DFT-r2SCAN run on amorphous InGaZnO4 (cooled at 270 K/ps), In atom (bonded to 5 O; to 6 O without the defect; 3.53 Å from the defect) at interstitial H (charge -1; as a hydroxyl; nearest metals Zn at 2.6 Å, Zn at 2.7 Å, Zn at 2.8 Å, In at 2.9 Å and In at 3.3 Å) (remark: such values missed their lab check, which had only other elements; a learned potential made the glass; metals trap two of the electrons, and in HSE06 such forms are almost never as stable as charge +1; includes a lasting rearrangement of the glass) finished: QCC C_Q for In-115 = -309 MHz, quadrupolar asymmetry parameter ηQ = 0.22